## CaAl$_2$Si$_2$ (P-3m1, No. 164)
r2SCAN + SOC results
remark: The undoped crystal's own electrons and holes change the coefficient by 10 μV/K or more up to 10²⁰ per cm³ at 300 K, up to 10²⁰ at 600 K and up to 10²¹ at 900 K, and the second set's often at heavier doping and lower temperature too. Those values, of which some even have their sign reversed, hang on the overlap, and on giving electrons and holes the same relaxation time. r2SCAN can close a real gap. HSE06 gives these bands no gap
undoped Seebeck coefficient (a, 300 K): -36 μV/K
undoped Seebeck coefficient (a, 600 K): -53 μV/K
undoped Seebeck coefficient (a, 900 K): -62 μV/K
undoped Seebeck coefficient (c, 300 K): 37 μV/K
undoped Seebeck coefficient (c, 600 K): 63 μV/K
undoped Seebeck coefficient (c, 900 K): 70 μV/K

## Ba$_2$TeF$_2$ (I4/mmm, No. 139), n-type carriers
HSE06 + SOC results
Seebeck coefficient at 300 K (doping 1e+18 per cm³): -445 μV/K
Seebeck coefficient at 300 K (doping 1e+19 per cm³): -252 μV/K
Seebeck coefficient at 300 K (doping 1e+20 per cm³): -96 μV/K
Seebeck coefficient at 300 K (doping 1e+21 per cm³): -32 μV/K